1/6[11-2](111) slip in titanium aluminide (TiAl) in P4/mmm, No. 123 (2% biaxial compressive strain in the plane) was studied in r²SCAN, where its Burgers vector magnitude of the slip equals 1.614 angstrom.
Within r²SCAN, slip along [1-10] on the (001) plane of tantalum phosphide (TaP) in I4_1md, No. 109 (d = 1.90 Å between the atomic planes on either side of the cut) is found to have a Burgers vector magnitude of the slip of 4.700 angstrom.